the Σ11 (113)[1-10] symmetric tilt grain boundary in bcc Nb by r²SCAN => d_min(Nb-Nb) 2.55 Å